{"compound": "monoclinic hafnium(IV) oxide", "space_group": "P21/c", "system": "Cu on the Hf site (Cu_Hf), charge 0, spin 1/2, about C1 symmetry, nucleus: Hf with 7 O at 2.04 to 2.24 Å, 2.09 Å from the atom with the most spin", "method": "PBEsol on HSE06 geometries", "remark": "a lower, rearranged state exists", "net spin within the atom's Voronoi cell [electrons]": -0.006}
{"compound": "bare W(110)", "system": "reaction MoCl5 → MoCl4* + Cl* at a full inhibitor layer of trichloro(propyl)silane (bound by Si(nPr)Cl3 → SiC3H7* + 3 Cl*; 1.3 per nm²), less one molecule per cell,, 1.48 nm² cell, gas at 10 Pa", "method": "transition-state theory on r²SCAN+rVV10", "remark": "not checked against measurements; other bonds change too; the inhibitors move aside, over an unknown barrier; the product can fall back, so it assumes a further step that takes 1 s; with estimated vibrations", "common logarithm of the net per-site reaction rate in s⁻¹ at 250 °C, competition from other reactions ignored": 4.1, "common logarithm of the net per-site reaction rate in s⁻¹ at 400 °C, competition from other reactions ignored": 3.7, "common logarithm of the net per-site reaction rate in s⁻¹ at 550 °C, competition from other reactions ignored": 3.3}
{"compound": "second intermediate in the aqueous cleavage of the Si-N bond of SiCl(OH)2-NHSiH3 (a cluster model of nitride with leftover Cl) by water (helped by H3PO4)", "system": "3 further explicit waters, etchant at 1 mol/L, associative path; at this point: adduct", "method": "ωB97M-V/SMD//B3LYP-D4", "Wiberg bond order between the central Si and the leaving N": 0.47, "net atomic charge of the silicon centre from intrinsic atomic orbitals [e]": 1.76, "IAO charge q(N) of the leaving atom [e]": -0.94}
{"compound": "2×1-reconstructed Si(001) with rebonded SB steps, otherwise H-terminated", "system": "reaction SiF4(g) → SiF3* + F* (dissociative adsorption) at two neighbouring rebonded atoms at a step's foot (bare Si and bare Si), 4.73 nm² surface cell", "method": "RPBE//r²SCAN+rVV10", "remark": "r2SCAN+rVV10 missed its lab check on barriers", "barrier height referenced to the adsorbed state [eV]": 0.12, "energy of the transition state above the separated reactants [eV]": 0.46, "energy barrier of the reverse step [eV]": 2.24, "overall kinetic barrier (largest cumulative energy climb between any state and a later one) [eV]": 0.46}
{"compound": "gaseous In(tfac)3", "system": "tfac: trifluoroacetylacetonato", "method": "PBE0-D3(BJ)", "molecular dipole moment [D]": 3.65, "orbital energy of the HOMO [eV]": -7.50, "theoretical ΔE_HOMO-LUMO [eV]": 5.23, "zero point energy [kJ/mol]": 708.4, "standard molar entropy at 298 K [J/(mol K)]": 868, "harmonic wavenumber of the most intense infrared absorption [cm-1]": 1679}
{"compound": "subsurface H migration toward the (100) surface of Cu", "system": "1.7 H atoms/nm², from the most stable subsurface site within 2.15 Å of the surface to the most stable surface site, tunneling neglected", "method": "RPBE + harmonic transition-state theory on rescaled rev-vdW-DF2 geometries and vibrations", "decimal logarithm of the rate constant k in reciprocal seconds at 200 °C": 9.4, "decimal logarithm of the rate constant k in reciprocal seconds at 300 °C": 10.0, "decimal logarithm of the rate constant k in reciprocal seconds at 400 °C": 10.5}
{"compound": "an extra In atom in amorphous Ta2O5", "system": "charge +2, Fermi level at mid-gap, mean over cells' lowest sites", "method": "r²SCAN+rVV10 on r²SCAN geometries", "remark": "not checked against measurements; a learned potential made the glass", "E_sol vs. bulk In [eV]": -0.82, "solution energy relative to a free In atom [eV]": -3.47}
{"compound": "tetragonal (P42/nmc) phase of HfO2 doped with Er on 6.25% of cation sites, with 1.56% of the O sites vacant for charge compensation", "system": "cell and ions relaxed to zero stress, single Hf30Er2O63 SQS cell", "method": "HSE06", "remark": "the same calculation in r2SCAN+rVV10 missed its lab check; the tetragonal cell is distorted, and is tetragonal only on average; linear only in small fields; functionals disagree widely", "orientationally averaged static dielectric constant, clamped cell": 36.7, "smallest principal component of the clamped static dielectric tensor": 20.5, "median principal value of the static relative permittivity tensor, constant strain": 38.3, "largest principal low-frequency dielectric constant, clamped (fixed strain)": 51.2}
{"compound": "amorphous SiO2 with 4.1 OH per nm²", "system": "reaction O-H* + HfCl4 → O-HfCl3* + HCl at a full inhibitor layer of dichlorodimethylsilane (bound by SiMe2Cl2 + H* → SiC2H6Cl* + HCl; 2.8 per nm²), less one molecule per cell,, 1.45 nm² cell", "method": "r²SCAN+rVV10", "remark": "one patch of a glass that a learned potential made; the slab has a lower form", "transition-state H–Cl distance (reacting atoms) [Å]": 1.38, "transition-state Hf–O distance (reacting atoms) [Å]": 2.05, "transition-state O–H distance (reacting atoms) [Å]": 1.50, "transition-state Hf–Cl distance (reacting atoms) [Å]": 2.83}
{"compound": "zirconium(III) nitride", "space_group": "Fm-3m", "system": "W diffusing by the vacancy mechanism, substitutional on the Zr site, paired with V_Zr", "method": "PBEsol on r²SCAN geometries", "remark": "not checked against measurements; activation energies built on it missed their lab check", "migration energy for three-dimensional diffusion [eV]": 4.15, "highest saddle-point energy for solute jumps, relative to the most stable solute–vacancy pair [eV]": 4.15}
{"compound": "H on O's site in a stack of amorphous Al2O3 between TiN(001) electrodes", "system": "1.9 Å from the electrode's outer plane at interface 1, at a site bonded to 3 Al + 1 Ti, 8.6×10¹³ per cm²", "method": "LAK", "remark": "one site in one model; includes another atom's leaving its site", "Bader charge transfer from defect to electrode, in electrons gained by the electrode": 0.77, "Q_Bader(H) [e]": -0.84}
{"compound": "two-atom system of uncharged La and Tl in free space", "system": "lowest-energy state found, zero impact parameter, as a function of c.m. collision energy", "method": "scalar-relativistic r²SCAN", "remark": "not checked against measurements", "distance of closest approach at 300 eV [Å]": 1.047, "distance of closest approach at 1000 eV [Å]": 0.788, "distance of closest approach at 3000 eV [Å]": 0.580}
{"compound": "monoclinic gallium sesquioxide", "system": "H–vacancy defect pair (H_i–V_O), 3-coordinate O site, mean O–Ga bond length 1.91 Å, spin-only moments 1 μB (charge +2) and 0 μB (charge +1), charge +1 in a higher-lying local minimum", "method": "r²SCAN + one-dimensional multiphonon theory with HSE06 coupling", "remark": "one charge is never the lowest (negative U); the pair isn't bound at some charges; near or past the s-wave limit, so it only shows fast capture; such values missed their lab check badly, and real capture can be far faster", "direct NMP electron capture cross section, 300 K, charge state +2 [cm²]": 2.5e-13}
{"compound": "Si/Ti-terminated Ti5Si3(0001) with one Ti atom 0.2 Å below the surface replaced by Al", "method": "rev-vdW-DF2", "height h of Al above the top atoms of the bare surface [Å]": -0.28, "shift of Al from its lattice site [Å]": 0.22, "Al–Si nearest-neighbour distance [Å]": 2.59, "Al–Ti nearest-neighbour distance [Å]": 2.96, "Bader charge on Al [e]": 0.77, "largest atomic displacement in the host lattice [Å]": 0.14}
{"compound": "pseudomorphic Zn on W(110)", "method": "RPBE", "remark": "the same calculation in r2SCAN+rVV10 missed its lab check on wetting", "film growth energy per atom for ML 1 with unstrained bulk metal as the reference (negative sign = wetting) [eV]": -0.74, "formation energy per atom of monolayer 2 relative to the unstrained bulk metal [eV]": -0.03, "formation energy per atom of monolayer 3 relative to the unstrained bulk metal [eV]": 0.04, "change in surface free energy from the first ML at 0 K, with the metal chemical potential set to the bulk metal [J/m²]": -1.63, "energy released per atom on forming the first monolayer from free gas-phase atoms (positive if exothermic) [eV]": 1.48, "energy cost per atom of placing the first monolayer in the second layer, with the substrate's top layer above it [eV]": 1.60}
{"compound": "gaseous InMeCl⁺", "system": "singlet, cation of: chloro(methyl)indium", "method": "ωB97X-D3(BJ)", "zero-point vibrational energy [eV]": 1.023, "lowest harmonic frequency [cm-1]": 111, "highest normal-mode frequency (harmonic) [cm-1]": 3202}
{"compound": "dissociative ionization of gaseous Mo(NH2) to Mo + NH2⁺ + 2 e⁻ by electron impact", "method": "CCSD(T)//ωB97X-D3(BJ)", "remark": "not checked against measurements; a structure keeps a stray imaginary mode", "Eth (thermochemical, 0 K) [eV]": 13.82}
{"compound": "amorphous In-Ga-Zn-O (In:Ga:Zn = 3:1:1)", "system": "O atom (bonded to 1 In and 2 Ga at 1.85 to 2.10 Å), quenched structure 4, no defects", "method": "r2SCAN", "remark": "such values missed their lab check; a learned potential made the glass", "nuclear quadrupole coupling constant C_Q of ¹⁷O [MHz]": 6.18, "EFG asymmetry parameter η": 0.19}
{"compound": "the reaction CH2CC* → CHCC* + H* on Ru(10-15)", "method": "RPBE//rev-vdW-DF2", "reaction barrier measured from the adsorbed reactant [eV]": 0.93}
{"compound": "Sb substituting for Si at the coincidence interface of tetragonal MoSi2(110) with Si-terminated 3C-SiC(111)", "system": "solute occupying an Si site 1.0 Å from the interface plane, one per 0.71 nm², surface cells matched 4:9, rotated by 0.1°, SiC strained -2% and -2.3%", "method": "r2SCAN", "remark": "not checked against measurements; an idealized interface, with no sites tried inside the SiC", "ΔE_seg from a substitutional site in bulk MoSi2 (negative = attractive) [eV]": -1.11}
{"compound": "4H-carborundum", "space_group": "P63mc", "system": "W on the Si site (W_Si), 4H polytype, charge +1, spin 1/2, on the quasi-cubic site of Si, about Cs symmetry, nucleus: Si with 4 C at 1.88 to 1.91 Å, 3.17 Å from the atom with the most spin, mean of 2 alike", "method": "PBEsol on HSE06 geometries", "remark": "the isotropic part lacks core polarization", "A_iso(²⁹Si) [MHz]": -20.0, "A_dip(²⁹Si) (A∥ = A_iso + 2A_dip) [MHz]": -1.11}
{"compound": "amorphous Si3N4 with 4.3 F and 4.3 NH per nm²", "system": "reaction N-H* + HfCl4 → N-HfCl3* + HCl, 1.16 nm² cell", "method": "r²SCAN+rVV10", "remark": "its edge-sharing tetrahedra may be unusually reactive; one patch of a glass that a learned potential made; the slab has a lower form", "length of the new Hf-N bond in the product [Å]": 1.97}
{"compound": "the reaction cyclo[CH2CH2CH2CH2CH2]* → cyclo[CH2CH2CH2CH2CH]* + H* on Si-terminated NiSi2(111)", "method": "r²SCAN+rVV10//rev-vdW-DF2", "remark": "the same calculation in rev-vdW-DF2 missed its lab check", "reaction barrier measured from the adsorbed reactant [eV]": 1.36, "Ea,app (from the gas-phase reactant) [eV]": 0.95}
{"compound": "non-polar orthorhombic (Pbcn) Hf0.5Zr0.5O2 with S on 3.12% of the anion sites", "system": "cell and ions relaxed to zero stress, single Hf16Zr16O62S2 SQS cell", "method": "r2SCAN", "remark": "not checked against measurements", "smallest of the three pseudocubic lattice parameters [Å]": 4.991, "intermediate-length cell edge in the pseudocubic setting [Å]": 5.249, "longest pseudocubic lattice constant [Å]": 5.745}